First-principles data

DFT-PBEsol gives AuAg2SiSe4 (I-42m) an elastic constant C33 of 76.55 GPa, an elastic constant C44 of 17.97 GPa, a Poisson's ratio (Hill average) of 0.400, a longitudinal speed of sound in a polycrystal of 3.578 km/s, a transverse speed of sound in a polycrystal of 1.461 km/s and an elastic Debye temperature of 170.4 K. TPSS gives a Sr dopant on a K site (SrK) in K2ScRuO6 (Fm-3m) (1 of 8 replaced) (remark: doubtful: it includes the strain energy of another functional's geometry) a substitution energy of -4.13 eV. HISS+SOC predicts that an ultrathin sheet of NaTaBr6 (C2/m) (2 monolayers) has a calculated smallest direct gap of 3.346 eV. DFT (LDA) gives TiTaNbMo6 (P312) (remark: doubtful: it includes the strain energy of another functional's geometry) an energy of mixing from TiTa2Mo6 and TiNb2Mo6 in the P-31m structure of 0.336 meV/atom.